First-principles data

PdPtCo2O4 in P2/m was studied in PET-MAD-S 1.6 (machine-learned potential), where its isotropic shear modulus μ (Hill approximation) equals 104.2 GPa and its polycrystalline Young's modulus (Hill) equals 273.1 GPa.

Within MACE-MPA-0 (machine-learned potential), LiGa3 in Pm-3m is found to have an isotropic shear modulus μ (Hill approximation) of 14.95 GPa, a polycrystalline Young's modulus (Hill) of 40.06 GPa, a C11 of 62.66 GPa, a C12 of 31.13 GPa, a C44 of 14.43 GPa and a Voigt-Reuss-Hill Poisson ratio ν_VRH of 0.340.

SnSiO4 in F-43m was studied in revPBE, where its isotropic shear modulus μ (Hill approximation) equals 15.13 GPa, its polycrystalline Young's modulus (Hill) equals 43.11 GPa, its C11 equals 104.8 GPa, its C12 equals 89.70 GPa and its C44 equals 24.05 GPa.

Within MACE-MPA-0 (machine-learned potential), ScPb2TaO6 in Amm2 is found to have an isotropic shear modulus μ (Hill approximation) of 52.08 GPa, a polycrystalline Young's modulus (Hill) of 133.9 GPa, a Voigt-Reuss-Hill Poisson ratio ν_VRH of 0.285, a polycrystalline longitudinal elastic wave velocity v_l of 4.500 km s⁻¹, a transverse sound velocity v_t of the polycrystalline aggregate of 2.468 km s⁻¹ and an elastic Debye temperature θ_D of 337.5 K.